Relaxed structures from a DFT study of the aqueous cleavage of the Si-O bond of Si(OSiH3)2(OH)-OH (a cluster model of SiO2) by acid hydrolysis with H3O⁺; 3 further explicit waters

They can include metastable forms and fragments. Learned potentials proposed many of the starting structures.

The reactants' complex (17 H, 8 O and 3 Si atoms, charge +1, singlet), relaxed in B3LYP-D4 in a continuum of water:
28
pbc="F F F"
O 0.682 0.815 -1.179
Si 0.932 0.385 0.358
O 2.07 1.334 0.996
Si 3.264 2.468 0.905
O -0.421 0.524 1.277
Si -1.063 1.635 2.345
O 1.401 -1.188 0.373
O -1.73 -2.194 -1.524
O -2.023 -1.823 0.988
O 0.692 -2.963 -1.598
O -1.652 0.256 -2.471
H -0.165 0.614 -1.646
H 3.214 3.285 2.138
H 3.049 3.325 -0.284
H 4.575 1.786 0.804
H -1.063 2.977 1.72
H -2.443 1.19 2.632
H -0.254 1.651 3.584
H 1.563 -1.631 1.22
H -1.898 -2.063 -0.515
H -1.757 -1.273 -1.936
H -2.933 -1.618 1.254
H -1.508 -1.008 1.169
H 1.146 -2.758 -2.431
H -0.753 -2.53 -1.615
H 1.077 -2.351 -0.927
H -2.397 0.818 -2.198
H -1.607 0.338 -3.439

The products' complex (17 H, 8 O and 3 Si atoms, charge +1, singlet), relaxed in B3LYP-D4 in a continuum of water:
28
pbc="F F F"
O -0.513 -0.38 -1.806
Si -0.266 0.843 -0.778
O -0.847 0.481 0.711
Si -0.958 1.2 2.213
O -1.02 2.145 -1.361
Si -2.142 3.35 -1.269
O 1.394 -2.645 0.586
O 1.316 -2.401 -2.027
O 1.33 1.148 -0.525
O 2.59 -0.513 1.298
O -1.078 -2.311 1.171
H 0.145 -1.112 -1.888
H -2.192 0.698 2.851
H -1.013 2.67 2.041
H 0.229 0.823 3.013
H -2.857 3.422 -2.564
H -3.098 3.053 -0.176
H -1.45 4.631 -1
H 0.4 -2.554 0.839
H 1.008 -3.184 -2.513
H 1.425 -2.615 -0.422
H 2.152 -2.144 -2.452
H 1.888 1.448 -1.259
H -1.209 -1.377 0.909
H 2.216 0.168 0.691
H 2.345 -0.225 2.192
H -1.675 -2.827 0.605
H 1.88 -1.792 0.919

The reactants' complex (17 H, 8 O and 3 Si atoms, charge +1, singlet), relaxed in B3LYP-D4 in a continuum of water:
28
pbc="F F F"
O -0.913 -0.07 1.815
Si -0.195 0.33 0.435
O 1.388 0.046 0.395
Si 2.835 -0.248 -0.345
O -0.937 -0.323 -0.838
Si -0.936 -1.02 -2.335
O -0.329 2.002 0.351
O -0.083 -3.572 0.047
O -2.363 3.305 0.917
O -1.652 -2.581 2.055
O 1.488 3.477 -0.459
H -1.216 -1.019 1.954
H 2.844 0.39 -1.682
H 3.01 -1.712 -0.479
H 3.906 0.322 0.502
H 0.414 -1.557 -2.627
H -1.292 0.013 -3.336
H -1.941 -2.104 -2.348
H -1.211 2.542 0.596
H 0.459 2.629 0.002
H 0.089 -4.527 0.06
H 0.798 -3.165 0.06
H -3.112 3.073 0.343
H -2.666 3.122 1.822
H -1.388 -2.968 2.904
H -1.08 -3.023 1.377
H 1.825 3.184 -1.322
H 2.255 3.455 0.138

An intermediate (17 H, 8 O and 3 Si atoms, charge +1, singlet), relaxed in B3LYP-D4 in a continuum of water:
28
pbc="F F F"
O -1.941 0.912 -0.19
Si -0.39 0.363 -0.153
O 0.22 -0.389 -1.469
Si 0.698 -1.806 -2.151
O 0.596 0.661 1.113
Si 2.104 1.183 1.517
O 0.252 2.019 -0.952
O -2.847 -2.593 -0.415
O 0.759 -2.676 1.807
O -0.237 4.242 0.287
O -0.991 -1.142 0.665
H -2.107 1.748 -0.649
H 1.423 -1.485 -3.401
H -0.485 -2.647 -2.46
H 1.592 -2.541 -1.223
H 2.472 0.541 2.799
H 2.103 2.656 1.683
H 3.077 0.801 0.466
H 0.12 2.135 -1.907
H 0.045 2.899 -0.491
H -3.7 -2.132 -0.466
H -2.621 -2.804 -1.336
H 1.523 -2.784 1.216
H 1.124 -2.286 2.618
H -1.123 4.247 0.686
H 0.374 4.321 1.038
H -1.724 -1.7 0.241
H -0.316 -1.741 1.128
